Y2ScN3 in #71, (010) slab, film 4.8 angstroms in thickness / MS-PBEl / electron affinity: 1.96 eV
MgZn3SeTe3 in #8, (010) slab, film 6.4 angstroms in thickness / r2SCAN meta-GGA / electron affinity: 3.23 eV
BaMoF6 in #166, (11-20) slab, film 11.2 angstroms in thickness / HISS / electron affinity: 4.78 eV
K2CdGeO4 in I-4, (100) surface, 14.7 Å film / r2SCAN meta-GGA / electron affinity: 3.22 eV